First-principles data

We ran PBEsol on HSE06 geometries on Fe on Ga's site next to a vacancy of Ga in wurtzite GaN (P63mc) (charge -2, spin 3, about C1 symmetry, nucleus: Ga with 4 N at 1.92 to 1.96 Å, 5.54 Å from the atom with the most spin) (remark: not a gapped ground state in this method; the isotropic part lacks core polarization) and found that its isotropic hyperfine parameter a(⁶⁹Ga) is -13.0 MHz and its Ga-69 dipolar hyperfine constant A$_{dip}$ (A∥ = A$_{iso}$ + 2A_dip) is -0.20 MHz. We ran HSE06 on a nearest-neighbor $\mathrm{H_{i}}$–$\mathrm{N_{O}}$ pair in β-gallium oxide (charge +1, spin 1/2, on the O site with 3 Ga at a mean 1.87 Å, about C1 symmetry, nucleus: Ga with 3 O at 1.80 to 1.94 Å and 1 N at 1.87 Å, 1.87 Å from the atom with the most spin) (remark: this charge is never the stable one; the isotropic part lacks core polarization) and found that its isotropic hyperfine parameter a(⁶⁹Ga) is -139 MHz and its Ga-69 dipolar hyperfine constant A$_{dip}$ (A∥ = A$_{iso}$ + 2A_dip) is 3.02 MHz. We ran HSE06 on a nearest-neighbor $\mathrm{Vac_{Zn}}$–$\mathrm{N_{O}}$ pair in IGZO (No. 10) (Ga and Zn ordered in rows, charge -2, spin 1/2, on the O site with 2 Ga and 2 Zn at a mean 2.03 Å, about Cs symmetry, nucleus: Ga with 4 O at 1.89 to 2.05 Å and 1 N at 1.90 Å, 1.9 Å from the atom with the most spin, mean of 2 alike) (remark: the isotropic part lacks core polarization) and found that its isotropic hyperfine parameter a(⁶⁹Ga) is -138 MHz and its Ga-69 dipolar hyperfine constant A$_{dip}$ (A∥ = A$_{iso}$ + 2A_dip) is 1.89 MHz.